{"formula": "monoclinic CaBAs", "sg": "C2/m", "case": "-2.4% (001) biaxial strain", "xc": "AM05", "density of states within about 0.2 eV of the Fermi level [states/eV per atom]": 0.686}
{"formula": "ReMoS4", "case": "2D form, in-plane εxx = εyy = +3%", "xc": "DFT (LDA)", "density of states within about 0.2 eV of the Fermi level [states/eV per atom]": 0.761}
{"formula": "Nb2N", "sg": "P-3m1", "xc": "DFT-PBE", "density of states within about 0.2 eV of the Fermi level [states/eV per atom]": 0.375, "mean Fermi velocity [10⁵ m/s]": 6.269}
{"formula": "SnPtSe4", "sg": "P-3m1", "case": "+1.5% biaxial strain in the (0001) plane, other dimensions held", "xc": "vdW-DF-cx", "density of states within about 0.2 eV of the Fermi level [states/eV per atom]": 0.155, "energy relative to the unstrained cell [meV/atom]": 5.523, "mean in-plane stress, positive in tension [GPa]": 2.391}
{"formula": "monoclinic TaNb2TiC4", "sg": "P2/m", "xc": "LDA (VWN)", "density of states within about 0.2 eV of the Fermi level [states/eV per atom]": 0.349}
{"formula": "trigonal ReSnS4", "sg": "P3m1", "case": "under 1.5 GPa pressure", "xc": "vdW-DF2", "density of states within about 0.2 eV of the Fermi level [states/eV per atom]": 0.435, "spin polarisation near the Fermi level [%]": 70.79, "largest spin moment on one atom [μB]": 0.733}
{"formula": "tetragonal CoCuSr2O6", "sg": "P4/mmm", "xc": "DFT-PBEsol", "density of states within about 0.2 eV of the Fermi level [states/eV per atom]": 0.651, "spin polarisation near the Fermi level [%]": -62.47, "largest spin moment on one atom [μB]": 1.852}
{"formula": "RhIrNiAl", "sg": "R3m", "xc": "DFT (LDA)", "density of states within about 0.2 eV of the Fermi level [states/eV per atom]": 1.327}
{"formula": "rhombohedral HgSiSb2", "sg": "R3m", "case": "under 1.5 GPa pressure", "xc": "DFT (LDA)", "density of states within about 0.2 eV of the Fermi level [states/eV per atom]": 0.364}
{"formula": "hexagonal CrPCl", "sg": "P-6m2", "xc": "rev-vdW-DF2", "density of states within about 0.2 eV of the Fermi level [states/eV per atom]": 0.732, "spin polarisation near the Fermi level [%]": 73.20, "largest spin moment on one atom [μB]": 3.666}
{"formula": "tetragonal Bi2In2Ni", "sg": "I4mm", "xc": "DFT-r2SCAN", "density of states within about 0.2 eV of the Fermi level [states/eV per atom]": 0.530}
{"formula": "rhombohedral Sn2SiC", "sg": "R3m", "xc": "DFT (LDA)", "density of states within about 0.2 eV of the Fermi level [states/eV per atom]": 0.223, "mean Fermi velocity [10⁵ m/s]": 3.718}